Calculated properties

Al11FeLa [P-1], neutral Al-site vacancy (VAl) (next to 10 Al), 26-atom supercell, referenced to the pure elements
functional: r²SCAN
defect formation enthalpy ΔH_f: 0.24 eV

Mo3W [Pm-3n], neutral Mo antisite on the W site (MoW), 32-atom simulation cell, W-rich chemical potentials
functional: PET-MAD-S 1.6 (machine-learned potential)
defect formation enthalpy ΔH_f: -0.15 eV